First-principles data

| Crystal | Symmetry | Case | Functional | Remark | Substitution energy [eV] |
|---|---|---|---|---|---|
| sodium cobalt sulfide (Na2CoS2) | Ibam, no. 72 | Sb_S, 1 of 12 replaced | PBEsol | - | 1.75 |
| orthorhombic CdP2 | - | Al_Cd, 1 of 8 replaced | HSE06 | doubtful: it includes the strain energy of another functional's geometry | 0.64 |
| Ni4Cu3Al intermetallic | Pmm2, no. 25 | Hg_Al, 1 of 4 replaced | SOGGA | - | 2.08 |
| cadmium mercury zinc telluride (CdHg3Zn4Te8) | Pmm2, no. 25 | Al_Hg (site 2 of 2), 1 of 6 replaced | PET-OMAD-S (machine-learned potential) | - | -0.42 |
| Hf3Ti3Al2 | Pmmm | Sn substituting for Al, 1 in 8 | PBEsol | - | -0.14 |
| paramontroseite VO2 | Pnma, no. 62 | Rh_V, 1 of 8 replaced | SOGGA | doubtful: it includes the strain energy of another functional's geometry | 4.33 |
| Ti4TaRu | C2/m | Hf substituting for Ti (next to 1 Ru), 1 in 24 | MS-PBEl | doubtful: it includes the strain energy of another functional's geometry | 0.33 |
| TlSbSe2 | P1 | P substituting for Se (site 1 of 8), 1 in 16 | PBEsol | - | 1.44 |